First-principles data

1. amorphous gallium zinc oxide with an atomic Ga:Zn ratio of 2:1, O atom (neighbours Ga at 1.83 Å (which has 4 O), Ga at 1.84 Å (5 O), Zn at 2.02 Å (4 O)), pristine, quenched model 4, 1 eV broadening, energies calibrated against the measured ZnO peak: r2SCAN with a full core hole (remark: such values missed their lab check; a learned potential made the glass) E_onset (O K-edge, σ = 0.25 Mb) 532.83 eV, intensity-weighted mean energy of the O K-edge absorption (528–548 eV) 538.53 eV, O K-edge XANES peak energy (peak 1 of 2) 535.0 eV, O K-edge XAS peak position (peak 2 of 2) 536.9 eV